DFT results

We ran r2SCAN meta-GGA on C8 Ta3 Ti4 V1 (C2/m, no. 12) (-1.2% uniaxial strain along [001]) and found that its energy difference ΔE with respect to the unstrained lattice is 2.431 meV per atom and its uniaxial stress (+ tensile, − compressive) is -6.200 GPa.

When Bi4S3Te3 (R3m) (+0.5% biaxial strain in the (0001) plane) is calculated with PBE+D3(BJ) (remark: doubtful: the gap is so narrow that the bands may be inverted), the electron effective mass is 0.25 mₑ.

We ran DFT (PBEsol) on K1 La1 O6 Sn2 (P4/mmm, no. 123) and found that its formation energy from the elements is -2.24 eV/atom.

As measured, unstrained MgSiP2 (chalcopyrite, I-42d) has a band gap of 2.03 eV (298 K, pseudodirect, E perpendicular to c, photoconductivity). We ran HSE06@PBE on chalcopyrite MgSiP2 (I-42d) (+1.6% uniaxial strain along [001]) and found that its calculated E_g is 2.04 eV.

We ran r2SCAN+D3(BJ) on CsSnI2Br perovskite (P4/mmm, no. 123) and found that its formation energy from the elements is -1.35 eV/atom.

We ran r2SCAN meta-GGA on Ba2 Nb1 O6 Ru1 (P4/mmm, no. 123) (+3% biaxial strain in the (001) plane, other dimensions held) and found that its density of states within about 0.2 eV of the Fermi energy is 0.245 states/eV per atom, its near-E_F spin polarization is -62.75 % and its max. atomic spin moment m_s is 1.066 μB.

When a sheet of ordered Hf0.5Zr0.5SSe is calculated with DFT (PBE) (remark: without LO-TO splitting), the highest phonon wavenumber at q = 0 (without LO–TO splitting) is 301 1/cm.

We ran DFT (PBE) on Ag3 V1 (Pm-3m, no. 221) and found that its density of states within about 0.2 eV of the Fermi energy is 0.681 states/eV per atom, its mean magnitude of the group velocity on the Fermi surface is 3.395 10⁵ m/s, its near-E_F spin polarization is 33.91 % and its max. atomic spin moment m_s is 2.653 μB.

We ran MACE-MPA-0 (machine-learned potential) on Co1 Cu1 (R-3m, no. 166) and found that its bulk modulus K is 175 GPa.

When Sb2Te3 (Pnma) (+2% biaxial strain in the (100) plane) is calculated with PBE+D3(BJ), the longest Te–X distance (X = first-shell neighbor) is 3.342 Å and the strain along the (100) plane normal is -2.044 %.

We ran DFT (PBE) on RhSi (P21/c) (-1.5% biaxial strain in the (001) plane) and found that its density of states within about 0.2 eV of the Fermi energy is 0.104 states/eV per atom and its half-trace of the in-plane stress tensor (compression negative) is -5.586 GPa.

When TaVS8 (P422) is calculated with PET-OMat-S (machine-learned potential), the bulk modulus K is 66 GPa.